At the DFT (r2SCAN) level, the (11-20) surface of CaMg6Y2 (space group P6/mmm) (13.5 Å film) shows a mean distance to the nearest neighbour of 3.133 Å, a distance between the film's outermost nuclei of 12.10 Å and a shortest distance between two atoms of 2.952 Å.
At the DFT (r2SCAN) level, Sr incorporated on the La sublattice in monoclinic La2C2N4O (space group C2/c) (1 in 8) shows a substitution energy of 3.25 eV.